DFT results

r²SCAN+rVV10 run on Pb3Ca2O8 [C2/m, No. 12], pressurized to 5 GPa finished: calculated band gap = 1.7 eV